Simulation summary

1. monoclinic HfO2 (P21/c), Au on Hf's site, net spin 1 μB at charge +2 and 0 μB at charge +1: HISS + one-dimensional multiphonon theory with HSE06 coupling (remark: the host also self-traps holes; such values missed their lab check badly, and real capture can be far faster) direct multiphonon hole capture cross-section at 300 K, charge state +1 9.1e-19 cm²